First-principles data

| compound | system | theory | remark | result |
|---|---|---|---|---|
| In-Ga-Zn oxide (amorphous, 3:2:1 metal atomic ratio) | In atom (neighbours O at 2.08, 2.11, 2.13 and 2.18 Å; H at 1.84 Å; nearest metal Zn at 3.27 Å; 1.84 Å from the defect) at an O vacancy holding one H (charge -1; as H on metal; the missing O was bonded to 4 In; nearest metals In at 1.9 Å, In at 2.1 Å, In at 2.4 Å, In at 2.9 Å and Ga at 3.5 Å) | LAK on r2SCAN geometries | such values missed their lab check, which had only other elements; a learned potential made the glass; it may ionize in a larger cell; metals trap two of the electrons, and in HSE06 such forms are almost never as stable as charge +1 | ¹¹⁵In quadrupolar coupling constant C_Q -53 MHz; EFG tensor asymmetry 0.49 |
| a-In-Zn-O (cation ratio In:Zn = 5:1) | In atom (bonded to 6 O; 3.07 Å from the defect) at an O vacancy holding two H (charge 0; as two H on metals; the missing O was bonded to 3 In; nearest metals In at 1.8 Å, In at 2.3 Å, In at 2.4 Å, In at 3.1 Å and In at 3.3 Å) | LAK on r2SCAN geometries | such values missed their lab check, which had only other elements; a learned potential made the glass | ¹¹⁵In quadrupolar coupling constant C_Q -150 MHz |
| a-In-Ga-O (cation ratio In:Ga = 2:1) | In atom (bonded to 6 O; to 5 O without the defect; 2.84 Å from the defect) at two interstitial H from a split H2 (charge 0; as one H on metal and a hydroxyl; the metals nearest to either H are In at 1.8 Å, Ga at 2.6 Å, In at 2.7 Å, In at 2.7 Å and In at 2.8 Å) | HSE06 on r2SCAN geometries | such values missed their lab check, which had only other elements; a learned potential made the glass; the sign means little, as η is near 1 | ¹¹⁵In quadrupolar coupling constant C_Q 146 MHz |
| a-In-Zn-O (cation ratio In:Zn = 2:1) | In atom (with a share of the trapped electrons; neighbours O at 2.20, 2.26, 2.30 and 2.53 Å; nearest metal Zn at 2.80 Å; 2.45 Å from the defect) at interstitial H (charge -1; as a hydroxyl; nearest metals In at 2.4 Å, In at 2.7 Å, In at 2.7 Å, In at 2.8 Å and Zn at 2.8 Å) | r2SCAN | such values missed their lab check, which had only other elements; a learned potential made the glass; the structure isn't a minimum in HSE06; it may ionize in a larger cell; metals trap two of the electrons, and in HSE06 such forms are almost never as stable as charge +1 | ¹¹⁵In quadrupolar coupling constant C_Q -322 MHz; EFG tensor asymmetry 0.58 |
| amorphous In-Zn oxide (In:Zn = 1:1) | In atom (bonded to 5 O; to 6 O without the defect; 2.66 Å from the defect) at an O vacancy (charge +2; the missing O was bonded to 3 In and 1 Zn; nearest metals Zn at 1.8 Å, In at 2.5 Å, In at 2.7 Å, In at 2.7 Å and Zn at 3.0 Å) | r2SCAN | such values missed their lab check, which had only other elements; a learned potential made the glass; includes a lasting rearrangement of the glass | ¹¹⁵In quadrupolar coupling constant C_Q -316 MHz; EFG tensor asymmetry 0.73 |